monoclinic ordered SrCaMgAs0.5P1.5 (space group Cm, monoclinic), +0.75% shear strain between [001] and [010]; r2SCAN; lowest zone-center optical phonon frequency (negative if imaginary): 84.12 cm^-1
hexagonal SrHgO2 (space group P63/mmc, hexagonal); r2SCAN+D3(BJ)-ATM; lowest zone-center optical phonon frequency (negative if imaginary): 15.22 cm^-1; average ε∞: 3.569; static refractive index n(0) averaged over directions: 1.889; birefringence Δn (ne − no): 0.273
R-Nb2O5 (space group C2/m), -2% uniaxial strain along [001]; PBEsol; lowest zone-center optical phonon frequency (negative if imaginary): 82.65 cm^-1; average ε∞: 5.579; static refractive index n(0) averaged over directions: 2.362 [expt.: unstrained Nb2O5 (B, C2/c): refractive index = 2.64 (at 632.8 nm)]
tetragonal TaSb2N3 (space group P4/mmm, tetragonal); HSE06; lowest zone-center optical phonon frequency (negative if imaginary): -209.4 cm^-1
tetragonal CsRbCaF4 (space group I4mm, tetragonal); PET-MAD-S 1.6 (machine-learned potential); lowest zone-center optical phonon frequency (negative if imaginary): 52.54 cm^-1
hexagonal LaRh2Zn3 (space group P6/mmm, hexagonal), +2% uniaxial strain along [1-100], other dimensions held; r2SCAN; lowest zone-center optical phonon frequency (negative if imaginary): 83.71 cm^-1
monoclinic VNbGe4 (space group C2/m, monoclinic); PBEsol; lowest zone-center optical phonon frequency (negative if imaginary): 130.7 cm^-1
tetragonal Co2FeSn (space group P4/mmm, tetragonal); PBEsol; lowest zone-center optical phonon frequency (negative if imaginary): 113.8 cm^-1
orthorhombic KLi2F3 (space group Immm, orthorhombic), +0.8% biaxial strain in the (010) plane; HSE06; lowest zone-center optical phonon frequency (negative if imaginary): 123.8 cm^-1
monoclinic PtAu3 (space group C2/m, monoclinic); HSE06; lowest zone-center optical phonon frequency (negative if imaginary): 62.60 cm^-1
KPbSb (space group P63mc); PET-MAD-S 1.6+D3(BJ) (machine-learned potential); lowest zone-center optical phonon frequency (negative if imaginary): 33.16 cm^-1; average κL at 300 K: 1.856 W/(m K); lattice thermal conductivity perpendicular to the c axis at 300 K: 2.127 W/(m K); lattice thermal conductivity parallel to c (300 K): 1.315 W/(m K); directionally averaged lattice thermal conductivity at 300 K without isotope scattering: 1.860 W/(m K)
tetragonal HfNbRuZn (space group I4/mmm, tetragonal); HSE06; lowest zone-center optical phonon frequency (negative if imaginary): 99.22 cm^-1